{"formula": "(11-20) rhombohedral LaAuCu₂ surface", "sg": "R3m, rhombohedral", "case": "6.4 Å thick layer", "xc": "PBEsol", "WF [eV]": 3.54}
{"formula": "Ru5Rh", "sg": "R32", "case": "(10-10) surface, 5.4 Å film", "xc": "HISS", "WF [eV]": 4.54}
{"formula": "Pt3Ag2", "sg": "I4/mmm", "case": "(001) surface, 10.1 Å film", "xc": "GAM", "WF [eV]": 4.16}
{"formula": "(1 1 0) tetragonal Au₂AgZn surface", "sg": "P4/mmm, tetragonal", "case": "4.2 Å thick layer", "xc": "HSE12s", "remark": "doubtful", "WF [eV]": 4.43}
{"formula": "Ti4WCo3", "sg": "P4/mmm", "case": "(110) surface, 6.4 Å film", "xc": "BEEF-vdW", "WF [eV]": 4.46}
{"formula": "(1 1 0) tetragonal AgInSn₂ surface", "sg": "P4/mmm, tetragonal", "case": "11.7 Å thick layer", "xc": "r2SCAN", "WF [eV]": 4.18}
{"formula": "WMo2AlN4", "sg": "P3m1", "case": "(11-20) surface, 7.4 Å film", "xc": "TM", "WF [eV]": 3.87}
{"formula": "WN2", "sg": "P6422", "case": "(11-20) surface, 6.8 Å film", "xc": "LDA", "WF [eV]": 5.14}
{"formula": "manganese disulfide", "case": "substitutional Fe on the Mn site in a sheet, with 25% iron", "xc": "r2SCAN+rVV10", "WF [eV]": 5.92}
{"formula": "Au9Sn", "sg": "C2/m", "case": "(010) surface, 4.2 Å film", "xc": "r2SCAN", "WF [eV]": 4.97}
{"formula": "FeRh₂Al₈", "case": "(001) thin film, thickness: approx. 11 Å, indexing: ordered cell, substitution: Si for outermost Al", "xc": "HSE06", "remark": "doubtful", "WF [eV]": 4.40}
{"formula": "Sc2O", "sg": "P-3m1", "case": "(11-20) surface, 6.4 Å film", "xc": "HSE06", "WF [eV]": 3.23}
{"formula": "(0 1 0) orthorhombic Mg₂PtPd₃ surface", "sg": "Cmmm, orthorhombic", "case": "12.1 Å thick layer", "xc": "r2SCAN", "WF [eV]": 4.46}
{"formula": "YNi2Ge", "sg": "P63/mmc", "case": "(10-10) surface, 3.5 Å film", "xc": "HSEsol", "WF [eV]": 3.39}
{"formula": "TaW2MoP4", "sg": "P-6m2", "case": "(11-20) surface, 6.5 Å film", "xc": "HISS", "WF [eV]": 4.59}
{"formula": "RuPdAs", "sg": "F-43m", "case": "(110) surface, 12.1 Å film", "xc": "r2SCAN+SOC", "WF [eV]": 4.70}
{"formula": "ScPtAg", "sg": "P4/nmm", "case": "(100) surface, 8.7 Å film", "xc": "r2SCAN", "WF [eV]": 3.76}
{"formula": "(1 1 0) cubic Ba₂IrO₆ surface", "sg": "Fm-3m, cubic", "case": "11.4 Å thick layer", "xc": "v2-sregTM", "WF [eV]": 5.31}
{"formula": "(0 0 1) cubic PoSe₃ surface", "sg": "Im-3m, cubic", "case": "8.8 Å thick layer", "xc": "PBEsol", "WF [eV]": 4.59}
{"formula": "(1 1 0) tetragonal Ti₃MoGa₂ surface", "sg": "P4/mmm, tetragonal", "case": "9.0 Å thick layer", "xc": "PBEsol", "WF [eV]": 4.55}
{"formula": "(1 1 0) tetragonal WMo₂Cr surface", "sg": "P4mm, tetragonal", "case": "4.3 Å thick layer", "xc": "r2SCAN", "WF [eV]": 4.54}
{"formula": "(0 0 1) monoclinic Ta₁₀W surface", "sg": "C2/m, monoclinic", "case": "18.5 Å thick layer", "xc": "HSE06", "WF [eV]": 3.86}
{"formula": "(1 0 0) tetragonal Cu₈Ge surface", "sg": "I4/mmm, tetragonal", "case": "15.3 Å thick layer", "xc": "PBEsol", "WF [eV]": 4.44}
{"formula": "(1 1 0) tetragonal ZnAl₃ surface", "sg": "P4/mmm, tetragonal", "case": "4.0 Å thick layer", "xc": "PBEsol", "WF [eV]": 4.40}
{"formula": "AgGa2AsSe2", "sg": "I-4m2", "case": "(100) surface, 10.0 Å film", "xc": "WC", "WF [eV]": 4.46}
{"formula": "(1 0 0) tetragonal AgCuTl₂Cl₆ surface", "sg": "I4/mmm, tetragonal", "case": "10.3 Å thick layer", "xc": "r2SCAN", "WF [eV]": 6.60}
{"formula": "TaNb2C2", "sg": "R-3m", "case": "(11-20) surface, 9.4 Å film", "xc": "PBEsol", "WF [eV]": 3.57}
{"formula": "(10-10) hexagonal ScZn₂ surface", "sg": "P6₃/mmc, hexagonal", "case": "4.5 Å thick layer", "xc": "HSE06", "WF [eV]": 3.59}
{"formula": "(11-20) trigonal TiNbMo surface", "sg": "P3m1, trigonal", "case": "11.2 Å thick layer", "xc": "HSE06", "WF [eV]": 4.57}
{"formula": "(1 0 0) tetragonal MgLa₂Y surface", "sg": "I-4m2, tetragonal", "case": "9.9 Å thick layer", "xc": "PBEsol", "WF [eV]": 3.00}
{"formula": "MgTi2Pt2", "sg": "P4/mbm", "case": "(100) surface, 7.5 Å film", "xc": "r2SCAN+SOC", "WF [eV]": 4.22}
{"formula": "(1 0 1) tetragonal VW₄Si₃ surface", "sg": "I4/mcm, tetragonal", "case": "10.7 Å thick layer", "xc": "rev-vdW-DF2", "WF [eV]": 4.73}